{"compound": "hexagonal GdSH", "space_group": "P6_3/mmc", "method": "r²SCAN", "remark": "without LO-TO splitting", "top optical phonon [cm-1]": 1167}
{"compound": "BaPdLiIn", "space_group": "R3m", "method": "r²SCAN", "remark": "without LO-TO splitting", "top optical phonon [cm-1]": 375}
{"compound": "trigonal MoCl6", "space_group": "P-31m", "system": "P = 1 GPa", "method": "rVV10", "remark": "without LO-TO splitting", "top optical phonon [cm-1]": 371}
{"compound": "tetragonal Zr2CB", "space_group": "P4mm", "method": "PBEsol", "remark": "without LO-TO splitting", "top optical phonon [cm-1]": 573}
{"compound": "cubic ordered Ge0.5Si2.5N4", "space_group": "F-43m", "method": "PBEsol", "remark": "without LO-TO splitting", "top optical phonon [cm-1]": 961}
{"compound": "monoclinic Mg5SrTe6", "space_group": "C2/m", "method": "HSE06", "remark": "without LO-TO splitting", "top optical phonon [cm-1]": 271}
{"compound": "HfZr2C3", "space_group": "P3m1", "system": "+1.6% biaxial strain in the (0001) plane", "method": "PBEsol", "remark": "without LO-TO splitting", "top optical phonon [cm-1]": 648}
{"compound": "Na2BaO2", "space_group": "P-3m1", "method": "PBEsol", "remark": "without LO-TO splitting", "top optical phonon [cm-1]": 378}
{"compound": "rhombohedral ordered CdS0.25Se0.75", "space_group": "R3m", "method": "r²SCAN", "remark": "without LO-TO splitting", "top optical phonon [cm-1]": 274}
{"compound": "1T-TiTe2", "space_group": "P-3m1", "system": "+1.5% shear strain between [1-100] and [11-20]", "method": "LDA", "remark": "without LO-TO splitting", "top optical phonon [cm-1]": 278}
{"compound": "CsClF6", "space_group": "R-3m", "system": "+1% uniaxial strain along [11-20]", "method": "r²SCAN", "remark": "without LO-TO splitting", "top optical phonon [cm-1]": 598}
{"compound": "tetragonal SnCdNaCsS4", "space_group": "I-4", "method": "revPBE0+SOC", "remark": "without LO-TO splitting", "top optical phonon [cm-1]": 351}
{"compound": "hexagonal CaSrNBr", "space_group": "P6_3mc", "method": "r2SCAN+D4", "remark": "without LO-TO splitting", "top optical phonon [cm-1]": 477}
{"compound": "tetragonal Zr2SiAsTe2", "space_group": "P-4m2", "system": "+1.5% equibiaxial strain in (001)", "method": "HSE06+D3(BJ)", "remark": "doubtful: it relaxed to a cell whose proportions differ from the given one's by over 8%; without LO-TO splitting", "top optical phonon [cm-1]": 360}
{"compound": "InGa3P4", "space_group": "P3m1", "method": "r²SCAN", "remark": "without LO-TO splitting", "top optical phonon [cm-1]": 384}
{"compound": "tetragonal ordered In0.4Ga0.2Al0.4P", "space_group": "I-4m2", "method": "GFN1-xTB (tight binding)", "remark": "without LO-TO splitting", "top optical phonon [cm-1]": 386}